First-principles data

transition-state theory on optB88-vdW//r²SCAN+rVV10 run on amorphous SiO2 with 4.1 OH per nm², MoO2Cl2 adsorbed on a full inhibitor layer of 2,2,6,6-tetramethyl-3,5-heptanedione (enol) (bound by Hthd + OH* → C11H19O2* + H2O; 1.4 per nm²), 1.45 nm² cell, gas at 10 Pa (remark: not checked against measurements; one patch of a glass that a learned potential made; the reference layer relaxed to a lower form; the slab has a lower form; with estimated vibrations) finished: log10 of the equilibrium fractional coverage by the intact molecule, ignoring reactions (400 °C) = -8.4